Simulation summary

Task: estimate the PBEsol result for polar orthorhombic (Pca21) Hf0.5Zr0.5O2 with Ca on 6.25% of the cation sites and compensating vacancies on 3.12% of the O sites ((111) film at 0% biaxial strain, one quasi-random Hf15Zr15Ca2O62 cell, uniform polarization reversal with oxygen crossing the cation planes, through Pbcm) (remark: not checked against measurements).
Answer: ΔE_sw (switching barrier) 144.3 meV per formula unit, energy difference between the reversed and initial states at fixed dopant positions 1.0 meV per formula unit and P_s along c (ΔP/2) 63.9 μC cm⁻²

Q: What does LDA give for Pca2₁ Hf₀.₅Zr₀.₅O₂ with Y on 12.5% and Mo on 6.25% of the cation sites (stress-free, one quasi-random Hf13Zr13Y4Mo2O64 cell, lowest unconstrained path found for polarization reversal in 32 formula units) (remark: not checked against measurements; the saddle is unconfirmed)?
A: The ΔE_sw (switching barrier) is 23.1 meV per formula unit.

Q: What does HSE06 on r²SCAN+rVV10 geometries give for wurtzite ZnO with Si on 4.17% of the cation sites and compensating vacancies on 4.17% of the cation sites (stress-free, one quasi-random Zn44Si2O48 cell, uniform polarization reversal through the layered hexagonal structure) (remark: not checked against measurements)?
A: The ΔE_sw (switching barrier) is 119.3 meV per formula unit.

Q: What does PBEsol give for polar orthorhombic (Pca21) Hf₀.₅Zr₀.₅O₂ with Ba on 3.12% of the cation sites and compensating vacancies on 1.56% of the O sites ((001) film at -2% biaxial strain, one quasi-random Zr16Hf15BaO63 cell, uniform polarization reversal with oxygen crossing the cation planes, through Pbcm) (remark: not checked against measurements)?
A: The ΔE_sw (switching barrier) is 123.9 meV per formula unit, the energy difference between the reversed and initial states at fixed dopant positions is 0.5 meV per formula unit and the P_s along c (ΔP/2) is 62.5 μC cm⁻².